DFT results

Within r2SCAN+rVV10, AgCuSnTe₃ in P2₁/m is found to have a density of states within about 0.4 eV of the Fermi energy of 0.477 states/eV per atom.
Within r2SCAN meta-GGA, the point defect Y_Pd⁰ (4-fold site) in YPd₆Ga₄ in P6̄m2 (33-atom cell) is found to have an average outward movement of the atoms coordinating the defect site of 0.243 angstrom and a largest host-atom relaxation distance of 0.282 angstrom.